First-principles data

When the (311) face of body-centered cubic vanadium metal (6.8-Å-thick slab) is calculated with MEAM (force field), the γ_surf is 2.7 J/m^2. In experiments on V (bcc, Im-3m), the mean surface energy is 2.5 J/m². We ran revPBE+D3(BJ) on the (010) face of BaPI [Cc, no. 9] (5.1-Å-thick slab) (remark: doubtful: it includes the strain energy of another functional's geometry) and found that its γ_surf is 0.2 J/m^2. When the (10-10) face of Cd6Te5Se [P31m, no. 157] (20.8-Å-thick slab) is calculated with SCAN (remark: doubtful: it includes the strain energy of another functional's geometry), the γ_surf is 0.2 J/m^2. We ran LDA on the (11-20) face of YAlO3 (yttrium monoaluminate) [R-3c, no. 167] (10.5-Å-thick slab) (remark: doubtful: it includes the strain energy of another functional's geometry) and found that its γ_surf is 1.7 J/m^2. When the (100) face of RuRh [C2, no. 5] (5.7-Å-thick slab) is calculated with LDA (remark: doubtful: it includes the strain energy of another functional's geometry), the γ_surf is 3.3 J/m^2. When the (11-20) face of hcp hafnium metal (6.4-Å-thick slab) is calculated with PBE, the γ_surf is 1.9 J/m^2. We ran PET-OMAD-S (machine-learned potential) on the (0001) face of Li2AgP [P63/mmc, no. 194] (15.3-Å-thick slab) and found that its γ_surf is 0.4 J/m^2. When the (10-10) face of K2RhF6 (potassium hexafluororhodate(IV)) [P-3m1, no. 164] (4.9-Å-thick slab) is calculated with PBEsol, the γ_surf is 0.2 J/m^2. We ran LDA on the (100) face of AgCuS (copper silver sulfide) [Cmcm, no. 63] (7.8-Å-thick slab) (remark: doubtful: it includes the strain energy of another functional's geometry) and found that its γ_surf is 0.4 J/m^2. We ran PBE on the (101) surface of PdNi2 [I4/mmm] (5.2 Å film) and found that its γ_surf is 1.8 J/m^2. When the (11-20) surface of Si3C [R3m] (13.2 Å film) is calculated with PET-OMAD-S (machine-learned potential), the γ_surf is 0.8 J/m^2. When the (10-10) face of zincite (zinc monoxide) (8.4-Å-thick slab) is calculated with PBE (remark: doubtful: it includes the strain energy of another functional's geometry), the γ_surf is 0.9 J/m^2.